Computed values

| Formula | Symmetry | Method | Bulk elastic modulus [GPa] |
|---|---|---|---|
| triclinic ReNbS4 | No. 2 | rVV10 | 49 |
| tetragonal K2CsI3 | No. 139 | HSE | 10 |
| Ge3SeTe2 | P3m1 | GGA-PBEsol | 48 |
| orthorhombic AlCuPt2 | No. 47 | HSEsol | 225 |
| rhombohedral AlZnAg2Y4 | No. 166 | PET-OMat-S (machine-learned potential) | 61 |
| monoclinic Ni3Co2 | No. 12 | MEAM (force field) | 198 |
| tetragonal Zn2Au5CuY8 | No. 139 | MACE-MPA-0 (machine-learned potential) | 74 |
| tetragonal ScGeTaO6 | No. 102 | GGA-PBEsol | 215 |